Ti5Ga2Al [I4/mmm, tetragonal]
functional: r²SCAN
Vzz(Ga): -7.73 ×10²¹ V/m²
asymmetry parameter of the electric field gradient at Ga: 0.00
magnitude of e²qQ/h at the Ga site: 32.0 MHz
position of the highest-frequency peak in the gallium NQR spectrum: 16.0 MHz
Vzz(Al): 0.04 ×10²¹ V/m²

AgAuCl2 [C2/m, monoclinic]
functional: r2SCAN+rVV10
Vzz(Ag): 12.6 ×10²¹ V/m²
asymmetry parameter of the electric field gradient at Ag: 0.01
Vzz(Cl): 15.9 ×10²¹ V/m²
asymmetry parameter of the electric field gradient at Cl: 0.06
magnitude of e²qQ/h at the Cl site: 31.4 MHz
position of the highest-frequency peak in the chlorine NQR spectrum: 15.7 MHz

Na3LaHo2Te6 [C2/m, monoclinic]
functional: r2SCAN+rVV10
Vzz(La): 1.48 ×10²¹ V/m²
asymmetry parameter of the electric field gradient at La: 0.18
magnitude of e²qQ/h at the La site: 7.39 MHz
position of the highest-frequency peak in the lanthanum NQR spectrum: 1.58 MHz

ZnNiVO4 [C222_1, orthorhombic]
functional: r2SCAN+U
Vzz(Ni): -1.04 ×10²¹ V/m²
asymmetry parameter of the electric field gradient at Ni: 0.41
magnitude of e²qQ/h at the Ni site: 4.07 MHz
position of the highest-frequency peak in the nickel NQR spectrum: 2.09 MHz
Vzz(V): 7.67 ×10²¹ V/m²
asymmetry parameter of the electric field gradient at V: 0.78